First-principles data

With LAK + Landauer transport, we obtain for substitutional W on Sc sites at the Σ5 (310)[001] STGB in L1₂ Al3Sc (solute concentration per unit boundary area: 1.89 nm⁻²) (remark: the same calculation in r2SCAN missed its lab check on pure metals' clean boundaries; may not be converged) an impurity-induced excess boundary resistance (resistance × area) of 0.25 fΩ m², an AR of 2.06 fΩ m², a mean reflection coefficient for electrons of 54.3 % and a Landauer G/A of 0.2637 ×10¹⁵ S/m².
With LAK + Landauer transport, we obtain for Σ3 (111)[1-10] symmetric tilt grain boundary of CsCl-structured RuAl with substitutional Mg on Ru sites (solute concentration per unit boundary area: 3.24 nm⁻²) (remark: the same calculation in r2SCAN missed its lab check on pure metals' clean boundaries; may not be converged) an impurity-induced excess boundary resistance (resistance × area) of 0.66 fΩ m², an AR of 2.19 fΩ m², a mean reflection coefficient for electrons of 75.3 % and a Landauer G/A of 0.3431 ×10¹⁵ S/m².
Calculations on Zn impurity at the bcc W Σ5 (310)[001] symmetric tilt GB (on W sites, solute coverage 1.26 atoms/nm²) with PBEsol with spin–orbit coupling + Landauer transport (remark: the same calculation in r2SCAN missed its lab check on pure metals' clean boundaries; may not be converged) yield an impurity-induced excess boundary resistance (resistance × area) of 0.21 fΩ m², an AR of 1.45 fΩ m², a mean reflection coefficient for electrons of 53.9 % and a Landauer G/A of 0.3716 ×10¹⁵ S/m².
Calculations on W substituting for Ni at the (011) twin boundary in MnP-type NiSi (3.01 solute atoms per nm²) with r2SCAN + Landauer transport (remark: this method missed its lab check on pure metals' clean boundaries; may not be converged) yield an impurity-induced excess boundary resistance (resistance × area) of 0.43 fΩ m², an AR of 2.26 fΩ m², a mean reflection coefficient for electrons of 56.1 % and a Landauer G/A of 0.2476 ×10¹⁵ S/m².
With PBEsol + Landauer transport, we obtain for Mg at the Σ7 (111) twist grain boundary in fcc Cu (substituting for Cu, 0.86 solute atoms per nm²) (remark: the same calculation in r2SCAN missed its lab check on pure metals' clean boundaries; the solute changed the boundary's structure; may not be converged) an impurity-induced excess boundary resistance (resistance × area) of -0.003 fΩ m², an AR of 0.102 fΩ m², a mean reflection coefficient for electrons of 10.2 % and a Landauer G/A of 1.000 ×10¹⁵ S/m².
With LAK + Landauer transport, we obtain for P substituting for Ni at the Σ7 (321)[-111] symmetric tilt grain boundary in CsCl-type NiAl (1.09 solute atoms per nm²) (remark: the same calculation in r2SCAN missed its lab check on pure metals' clean boundaries; may not be converged) an impurity-induced excess boundary resistance (resistance × area) of 0.235 fΩ m², an AR of 1.03 fΩ m², a mean reflection coefficient for electrons of 51.7 % and a Landauer G/A of 0.5040 ×10¹⁵ S/m².
With PBEsol + Landauer transport, we obtain for Si at the Σ5 (210)[001] symmetric tilt grain boundary of Al (fcc) (on Al sites, solute coverage 5.61 atoms/nm²) (remark: the same calculation in r2SCAN missed its lab check on pure metals' clean boundaries; the solute changed the boundary's structure; may not be converged) an impurity-induced excess boundary resistance (resistance × area) of -0.017 fΩ m², an AR of 0.369 fΩ m², a mean reflection coefficient for electrons of 35.6 % and a Landauer G/A of 0.9636 ×10¹⁵ S/m².
Calculations on Sc at the Σ5 (001) twist grain boundary in bcc Mo (substituting for Mo, 1.01 solute atoms per nm²) with LAK + Landauer transport (remark: the same calculation in r2SCAN missed its lab check on pure metals' clean boundaries; may not be converged) yield an impurity-induced excess boundary resistance (resistance × area) of 0.030 fΩ m², an AR of 1.21 fΩ m², a mean reflection coefficient for electrons of 59.2 % and a Landauer G/A of 0.4876 ×10¹⁵ S/m².